First-principles data

copper (111) surface, bare before adsorption, with 27.3 × 10¹⁴ O atoms/cm² adsorbed, removal of one surface atom as CuO(g), 0.66 nm² cell by rev-vdW-DF2//r2SCAN+rVV10 (remark: not checked against measurements; a rebuilt layer, which a real surface needn't reach; an upper bound; its electronic state is in doubt) → energy of removal at the most favourable site found, using surface ligands where any are needed 5.23 eV
wurtzite AlN doped with 50% Ga on the cation sites, stress-free, one quasi-random Al24Ga24N48 cell by r2SCAN+rVV10 → c-axis longitudinal speed of sound under open-circuit conditions 9.35 km s⁻¹